When substitutional S on Si site 2 (1 Ge and 3 Si neighbors) in layer 3 of the a-Ti0.33(Si,Ge)0.67/Si0.5Ge0.5 interface (sample 4) is calculated with r2SCAN (unrelaxed), the E_seg (bulk → site) is -0.13 eV and the shift in the Schottky barrier for electrons is -0.217 eV.

We ran r2SCAN (on a learned potential's structure, mesh ang: 32) on a Ru (11-22) grain boundary with C at interstitial site 1 and O at interstitial site 3 and found that its grain boundary segregation energy per defect is -0.71 eV and its GB energy is -0.16 J/m2.